Computed values

hydroxyl-terminated hexagonal La2O3(0001) with a surface OH density of 10.0 nm⁻², Cl atom (in Cl3Si; bonded to Si; one of 3 alike) of reacted SiCl4 (split into Cl3Si (on O) and Cl (on La)), coverage 0.83 × 10¹⁴ cm⁻² / r2SCAN ΔSCF on r2SCAN+rVV10 geometries (remark: not checked against measurements; one of several forms of this termination; the surface is metastable, as it has a lower form; other products may be lower) / initial-state component of the Cl 2p3/2 binding energy shift with respect to Cl bound to Si in gaseous SiCl4: -1.86 eV
unpassivated germanium (100) in the p(2×2) tilted-dimer structure, Cl atom (in Cl3Ti; bonded to Ti; Cl-Ti 2.19 Å) of the adsorbed product of the step TiCl4 → TiCl3* + Cl*, coverage 0.78 × 10¹⁴ cm⁻² / r2SCAN ΔSCF on r2SCAN+rVV10 geometries (remark: not checked against measurements; the product may have lower forms) / initial-state component of the Cl 2p3/2 binding energy shift with respect to Cl bound to Ti in gaseous TiCl4: -0.11 eV